Compound, Symmetry, Method, Remark, mh* (harmonic average over directions) [mₑ]
GaBAl6N8, Cm, GGA-PBE, doubtful, 0.898